Computed values

* c-BN, O_N–S_N, charge +1, spin 1/2, about Cs symmetry, nucleus: N with 4 B at 1.55 to 1.57 Å, 3.68 Å from the atom with the most spin, mean of 2 alike: r²SCAN on HSE06 geometries (remark: this charge is never the stable one) quadrupolar coupling constant C_Q for nitrogen-14 -0.17 MHz, local spin population from Voronoi analysis 0.009 electrons
* wurtzite AlN (space group P63mc), Ge on Al's site next to a vacancy of Al, charge -1, spin 1/2, about Cs symmetry, nucleus: N with 3 Al at 1.79 to 1.80 Å, 3.4 Å from the atom with the most spin, mean of 2 alike: DD-PBE0 on HSE06 geometries (remark: the sign means little, as η is near 1) quadrupolar coupling constant C_Q for nitrogen-14 -0.49 MHz